r2SCAN ΔSCF on r2SCAN+rVV10 geometries gives a surface Hf atom (bonded to 6 O, and to Cl of the adsorbate; 1.4 Å below the adsorbate-free surface's top heavy atom; Hf-O 2.07 to 2.13 Å, Hf-adsorbate Cl 2.93 Å; one of 2 alike) beside the adsorbed product of the step SiCl3* → SiCl2* + Cl* (earlier: Si2Cl6 dissociates at its bond to SiCl3; SiCl3 = trichlorosilyl) on clean monoclinic HfO2(-111) surface (coverage 0.76 per nm²) (remark: its lab check passed, but had no case like this; its calibration, in a metal, may not carry over; the product may have lower forms; less sure for a transition metal in a compound) a Hf 4f7/2 binding energy (referenced to the vacuum level of the adsorbate-free surface, calibrated to one measured line) of 21.66 eV. PBEsol ΔSCF on r2SCAN+rVV10 geometries predicts that a Hf atom (in a molecule with no bond to the surface; bonded to 3 N and 5 C) of intact adsorbed HfCp(NMe2)3 on SiO2(101) (α-cristobalite, OSiMe3: 2.4 nm⁻², OH: 2.4 nm⁻²) (coverage 0.61 per nm²) (remark: its lab check passed, but had no case like this; one of several forms of this termination; its calibration, in a metal, may not carry over; less sure for a transition metal in a compound) has a Hf 4f7/2 binding energy (referenced to the vacuum level of the adsorbate-free surface, calibrated to one measured line) of 19.43 eV. r2SCAN ΔSCF on r2SCAN+rVV10 geometries gives a Hf atom (bonded to 4 Cl, and to 2 O of the surface) of intact adsorbed HfCl4 on Ge(100)(2×1) with 0.5 ML OH and 0.5 ML H paired on each dimer, with OH confined to one side of the row (coverage 0.78 per nm²) (remark: its lab check passed, but had no case like this; its calibration, in a metal, may not carry over; at best metastable, as a reacted form is lower; less sure, as electrons probably drifted into a level that the hole pulls down; less sure for a transition metal in a compound) a Hf 4f7/2 binding energy (referenced to the vacuum level of the adsorbate-free surface, calibrated to one measured line) of 21.59 eV.